compound	space group	system	functional	remark	result
CaYSi$_{4}$N$_{7}$	P6$_{3}$	-	DFT (r2SCAN)	-	high-frequency dielectric constant ε$_{∞}$ (r2SCAN) 4.71
PbMgCl$_{6}$	C2	-	hybrid DFT (HSE06)	-	computed electronic band gap 2.77 eV
Ba$_{2}$Pt$_{2}$H	P$\bar{6}$m2	(10$\bar{1}$0) facet	DFT (r2SCAN)	-	E$_{surf}$ 0.55 J m-2
Ra$_{4}$Sr$_{2}$Al$_{9}$	R$\bar{3}$m	-	DFT (r2SCAN)	-	net spin moment 0.00 μB per atom
ZnMoO$_{4}$·H$_{2}$O	Fddd	-	DFT (r2SCAN)	-	theoretical density 2.71 g/cm3; formation energy with respect to competing phases 61 meV atom⁻¹; E$_{coh}$ per atom 4.50 eV atom⁻¹
cubic Laves phase NdMg$_{2}$	-	-	DFT (r2SCAN)	4f moments left out	net spin moment 0.00 μB per atom
BiTh$_{2}$N$_{2}$	I4/mmm	-	r2SCAN+rVV10	-	net spin moment 0.00 μB per atom
Na$_{3}$POS$_{3}$ (sodium trithiophosphate)	R3m	-	DFT (r2SCAN)	-	net spin moment 0.00 μB per atom
LaDyRu$_{2}$Si$_{2}$	P4/nmm	-	DFT (r2SCAN)	-	volume per atom 20.5 Å^3/atom
tetragonal Mo2B	I4/mcm	(101) surface	DFT-PBE	-	E$_{surf}$ 3.05 J m-2
PrMgGa	P$\bar{6}$2m	-	DFT (r2SCAN)	4f moments left out	net spin moment 0.00 μB per atom
BaLa3	Pm-3m	-	DFT-PBE	-	net spin moment 0.00 μB per atom
Hg$_{7}$P$_{4}$Cl$_{6}$	Pa$\bar{3}$	-	r2SCAN+rVV10	-	volume per atom 24.7 Å^3/atom
BaSc$_{5}$Ru$_{4}$	P4/nmm	(001) facet	DFT (r2SCAN)	-	WF 2.44 eV
K$_{2}$Cu$_{9}$S$_{7}$	Imm2	-	DFT (r2SCAN)	-	theoretical density 4.66 g/cm3; formation energy with respect to competing phases 9 meV atom⁻¹; E$_{coh}$ per atom 3.68 eV atom⁻¹; N(E$_{F}$) 0.52 per eV per atom
CsC2	R-3m	-	r2SCAN+rVV10	-	theoretical density 2.42 g/cm3; E$_{coh}$ per atom 5.44 eV atom⁻¹